{"formula": "Si0.5Ge0.5(100)-(2×1), with one H on each dimer atom versus amorphous SiO2 with 4.1 OH per nm²", "case": "initial uptake of GeH4 with no inhibitor, precursor at 10 Pa", "xc": "transition-state theory on rev-vdW-DF2//r²SCAN+rVV10 (no better than guessing on published processes)", "remark": "this method missed its lab check on sticking probabilities; first steps on ideal surfaces, not a film's selectivity; one patch of a glass that a learned potential made; the reference surface relaxed to a lower form; the slab has a lower form; this approach missed its lab check on selectivity", "log10 of the uptake rate on H-terminated SiGe over that on SiO2 (400 °C)": -1.2, "log10 of the uptake rate on H-terminated SiGe over that on SiO2 (500 °C)": -0.9, "log10 of the uptake rate on H-terminated SiGe over that on SiO2 (600 °C)": -0.6}